Calculated properties

Calculations on Ga<sub>3</sub>B<sub>4</sub>P<sub>7</sub> (space group I-4m2) (under biaxial strain of -3% in the (100) plane, other dimensions fixed) with HSE yield a computed minimum direct band gap of 0.564 eV, an energy difference ΔE with respect to the unstrained lattice of 29.99 meV per atom and an average in-plane stress (σ<sub>xx</sub> + σ<sub>yy</sub>)/2 (tensile > 0) of -11.34 GPa.